Computed values

Within r2SCAN, Hf4NiCu (P4/mmm, #123) is found to have a volume of 18.1 Å3/atom.
BaMgSi3 (I-4m2, #119) was studied in r2SCAN+rVV10, where its volume equals 22.2 Å3/atom.
Within r2SCAN+D3(BJ)-ATM, GaAl2P3 (Cmc21) is found to have a volume of 20.3 Å3/atom.
Within PBEsol, Ga3NPAs (P3m1, #156) (pressure: 15 GPa) is found to have a volume of 15.8 Å3/atom.
Within vdW-DF3-opt2, Cu3AsSe4 (P-43m, #215) (pressure: 1.5 GPa) is found to have a volume of 21.2 Å3/atom.
Within PET-OMAD-S (machine-learned potential), Ag2GaInS4 (I-4, #82) is found to have a volume of 22.4 Å3/atom.
SrLaAu2P2 (P-3m1, #164) was studied in vdW-DF3-opt2, where its volume equals 22.6 Å3/atom.
Within r2SCAN, LaSbO4 (Cmmm) is found to have a volume of 14.9 Å3/atom.
ZnPbSn2P3Sb (P1, #1) was studied in HSE06, where its volume equals 27.5 Å3/atom.
Within HSE06, BaNi2Pb2O7 (I4/mmm, #139) (remark: not the ground state) is found to have a volume of 13.2 Å3/atom.
BaTiSe3 (P4mm, #99) was studied in SOGGA, where its volume equals 24.6 Å3/atom.
TaNbNi2 (P4/mmm, #123) was studied in MS0, where its volume equals 13.8 Å3/atom.
Within PET-OMAD-S (machine-learned potential), CaZr2Ir2 (I4/mmm, #139) ((001)-plane biaxial strain: +1.5%) is found to have a volume of 22.1 Å3/atom.
Within optB88-vdW, Zn2GeSiAs4 (I-4, #82) is found to have a volume of 23.2 Å3/atom.
Hg4Cd3Se2Te5 (R3m, #160) was studied in PET-OMat-S (machine-learned potential), where its volume equals 34.9 Å3/atom.
Within r2SCAN, Cs4IrO4 (C2/m) is found to have a volume of 24.8 Å3/atom.
Within r2SCAN+D3(BJ)-ATM, SrBi2O4 (C2/m, #12) is found to have a volume of 18.1 Å3/atom.
Within optPBE-vdW, CoPt2Ni (C2/m, #12) is found to have a volume of 13.6 Å3/atom.
SrCaB4C4 (I422, #97) was studied in r2SCAN, where its volume equals 11.3 Å3/atom.
Rb2TlI3 (Immm, #71) was studied in HISS+SOC, where its volume equals 48.1 Å3/atom.
Within MACE-MPA-0 (machine-learned potential), θ-MnN (uniaxially strained by +3% along [110]) is found to have a volume of 9.2 Å3/atom.
Ga3AlAsSb3 (P3m1, #156) (uniaxially strained by -3% along [11-20]) was studied in HSE12s, where its volume equals 27.0 Å3/atom.
Pb2Cd2S3Te (Pm, #6) (uniaxially strained by +4.5% along [010]) was studied in PBEsol, where its volume equals 29.7 Å3/atom.
Rb4SeTe (R-3m, #166) ((11-20)-plane biaxial strain: -2.4%) was studied in PBEsol, where its volume equals 44.7 Å3/atom.
Sc3AgGa5 (P-62m, #189) was studied in LDA, where its volume equals 16.9 Å3/atom.
Within r2SCAN, LaRhGa5 (P4/mmm, #123) is found to have a volume of 19.4 Å3/atom.
Within PBEsol, Sc3Pd2Au (P4/mmm, #123) is found to have a volume of 17.9 Å3/atom.
Within PBEsol, zinc-blende SnGe ((110)-plane biaxial strain: -1.5%) is found to have a volume of 28.0 Å3/atom.
Within PBEsol, HfNbV2N4 (P3m1) is found to have a volume of 9.7 Å3/atom.
Within r2SCAN, RbLi2BiBr3Cl3 (P1, #1) is found to have a volume of 32.3 Å3/atom.
Y6Zn3AlGa2 (Immm) (+2.4% uniaxial strain along [001]) was studied in HISS, where its volume equals 23.2 Å3/atom.
Within PET-MAD-S 1.6 (machine-learned potential), KNaO6At2 (R3, #146) is found to have a volume of 16.6 Å3/atom.